With r2SCAN+rVV10, we obtain for a C atom (in C4H10AlO; bonded to 3 H and C; one of 2 alike) of the adsorbed product of the step AlMe2(OiPr) → AlMe(OiPr)* + Me* on clean (100)-oriented TiN surface (at a coverage of 0.86/nm²) (remark: the program warned about the relaxation's electronic state; the product may have lower forms) a bond length d(C-H) of 1.09 Å, a C–C bond length of 1.52 Å and a height h above the top non-H atom of the adsorbate-free slab of 4.3 Å.